Crystal & Symmetry & System & measured & Functional & Remark & Result \\
\hline
monoclinic Pt-Pd-In compound PtPdIn & C2/m & - & - & r2SCAN+SOC & - & electronic density of states near the Fermi level (within about 0.2 eV) 0.324 states/eV per atom \\
rhombohedral ordered In₀.₅Ga₀.₅P₀.₅As₀.₅ & R3m & -3% isotropic strain within the (0001) plane & - & HSE06 & - & unit-cell edge length a 3.969 angstrom; lattice parameter c 40.90 angstrom; density ρ 5.186 g/cm³; ⟨d_NN⟩ 2.435 angstrom; shortest bond length from Ga to its first coordination sphere 2.359 angstrom; distance from gallium to the furthest atom in its first coordination sphere 2.441 angstrom \\
orthorhombic Y-Sc-Ni-Al compound YScNi₂Al₄ & Amm2 & - & - & r²SCAN & - & unit-cell edge length a 6.748 angstrom; b 4.024 angstrom; lattice parameter c 9.853 angstrom; density ρ 4.458 g/cm³; ⟨d_NN⟩ 2.503 angstrom \\
Ag3TaSSe3 & R3m & -0.75% biaxial strain in the (0001) plane & - & HSE06 & - & computed electronic band gap 2.45 eV \\
cubic Hf-Ru-Sn compound HfRu₂Sn & Fm3̄m & keeping the TiRu₂Sn lattice & - & HSE06 & doubtful & computed smallest direct gap 0.467 eV \\
tetragonal Ga₃P₂Sb & I4̄m2 & +2.4% isotropic strain within the (001) plane & - & PBEsol & - & minimum optical phonon frequency ω_min at the Γ point (imaginary modes negative) 63.15 cm-1; mean phonon thermal conductivity κ_ph at a temperature of 300 K 20.72 W/mK; in-plane (⊥ c) lattice thermal conductivity at 300 K 24.23 W/mK; isotropic average of the lattice thermal conductivity tensor at 300 K in the absence of isotopic disorder 21.37 W/mK \\
cubic Sr₆SnO₈ (strontium tin oxide) & Fm3̄m & - & - & MACE-MPA-0 (machine-learned potential) & - & heat of formation -2.69 eV atom⁻¹ \\
orthorhombic Ta-V-Nb-Ru compound Ta₃VNb₂Ru₂ & Fmmm & - & - & r²SCAN & - & density ρ 12.63 g/cm³; ⟨d_NN⟩ 2.742 angstrom; unit-cell edge length a 6.348 angstrom; b 8.946 angstrom; lattice parameter c 9.090 angstrom; mean interatomic distance between tantalum and its 8 nearest neighbouring atoms 2.757 angstrom \\
VPt & P4/mmm & -1% biaxial strain in the (001) plane & - & WC & - & electronic density of states near the Fermi level (within about 0.2 eV) 0.678 states/eV per atom; average Fermi velocity 4.743 10⁵ m/s; total energy per atom referenced to zero strain 4.745 meV per atom; mean biaxial stress (tension positive) -5.734 GPa \\
orthorhombic ordered Ca₀.₇₅Sr₀.₂₅O & Cmmm & - & - & r²SCAN & doubtful: two programs disagree under PBEsol & heat of formation -3.16 eV atom⁻¹ \\
tetragonal AgTlS (silver thallium sulfide) & P4/nmm & - & AgTlS (phase not stated): formation enthalpy -72.9 kJ/mol, or -0.252 eV/atom (298 K, EMF) & LDA & - & heat of formation -0.20 eV atom⁻¹ \\
monoclinic ordered Sn₀.₅Si₀.₁₂₅Ge₀.₃₇₅ & Cm & - & - & r²SCAN & - & unit-cell edge length a 16.02 angstrom; b 4.301 angstrom; lattice parameter c 7.432 angstrom; density ρ 5.276 g/cm³; ⟨d_NN⟩ 2.539 angstrom; lattice parameter β (conventional cell) 117.6 ° \\
trigonal In₆N₃PAs₂ & P31m & P = 4 GPa & - & r²SCAN & - & electronic density of states near the Fermi level (within about 0.4 eV) 0.122 states/eV per atom \\
Cd3Hg2SeTe4 & I-4m2 & - & - & r²SCAN & - & computed smallest direct gap 0.372 eV \\
orthorhombic SnGe₂S₆ & Fdd2 & - & - & PBEsol & - & average volume per atom 28.7 A^3/atom \\
monoclinic ZnMg₅S₂Te₄ & Cm & - & - & HISS & - & bulk modulus B_0 46 GPa \\
trigonal SrZnCdF₆ (strontium zinc cadmium fluoride) & P312 & +2% isotropic strain within the (0001) plane & - & LDA & - & total energy per atom referenced to zero strain 2.800 meV per atom; mean biaxial stress (tension positive) 1.593 GPa \\
HfZr2TiO8 & Pm & +3% biaxial strain in the (001) plane, other dimensions held & - & DSH & - & computed electronic band gap 6.96 eV \\
TiAu2Sn & P4/mmm & - & - & HSE06 & - & electronic density of states near the Fermi level (within about 0.2 eV) 0.569 states/eV per atom; average Fermi velocity 4.442 10⁵ m/s \\
tetragonal Hf-Ti-Mn-Ni compound HfTiMnNi & P4mm & keeping the HfTiMnRh lattice & - & MACE-MPA-0 (machine-learned potential) & - & minimum optical phonon frequency ω_min at the Γ point (imaginary modes negative) 94.15 cm-1 \\
F & I4/m & at 1 GPa & - & PET-OMat-S+D3(BJ) (machine-learned potential) & without LO-TO splitting & ω_max(Γ) 969 cm-1 \\
chalcopyrite ZnGeN₂ & - & - & - & HSE06 & - & effective mass of electrons 0.21 m0 \\
tetragonal Mg-Ag-Ga compound Mg₆AgGa & I4/mmm & - & - & optB86b-vdW & - & average volume per atom 20.5 A^3/atom \\
tetragonal ordered In₀.₅Sc₀.₅N & I4̄2d & - & - & GW (G0W0 from r2SCAN) & - & computed electronic band gap 2.75 eV \\
trigonal ordered Mg₀.₂₅Cd₀.₇₅S & P3m1 & - & - & PET-OMat-S (machine-learned potential) & - & average volume per atom 25.4 A^3/atom \\
tetragonal RbNa₂PS₄ & I4̄2m & - & - & PET-OMat-S (machine-learned potential) & - & C44 10.42 GPa; ν_VRH 0.297; isotropic aggregate V_P 3.941 km s⁻¹; polycrystalline shear wave velocity 2.117 km s⁻¹; Debye temperature from elastic wave velocities 235.4 K \\
tetragonal Hf-Pd-Ag compound HfPd₂Ag & P4/mmm & - & - & r²SCAN & - & minimum optical phonon frequency ω_min at the Γ point (imaginary modes negative) 39.45 cm-1 \\
Heusler GaMnCo₂ & - & [110] axis strained uniaxially by -0.8% & unstrained GaMnCo2 (L21, Fm-3m): ordered moment 3 μB (for Mn) & PBEsol & - & electronic density of states near the Fermi level (within about 0.2 eV) 0.554 states/eV per atom; average Fermi velocity 1.909 10⁵ m/s; electron spin polarization in an energy window around E_F 75.79 %; largest local spin magnetic moment μ_spin 2.636 μB; total energy per atom referenced to zero strain 0.503 meV per atom; stress along the uniaxial loading direction (positive for tension) -1.913 GPa \\
triclinic OsSi₄Sb₄ & P1 & - & - & optB88-vdW & doubtful: it includes the strain energy of another functional's geometry & heat of formation 0.11 eV atom⁻¹ \\
orthorhombic NbSi (niobium silicide) & Pnma & - & - & r2SCAN+rVV10 & doubtful: it includes the strain energy of another functional's geometry & heat of formation -0.60 eV atom⁻¹ \\
trigonal Pt-Cu-Al compound Pt₂CuAl₃ & P3̄m1 & - & - & LDA & - & heat of formation -0.76 eV atom⁻¹ \\
rhombohedral CsLi₂RhCl₆ (cesium lithium rhodium chloride) & R3̄ & - & - & HSE06 & - & computed electronic band gap 3.75 eV \\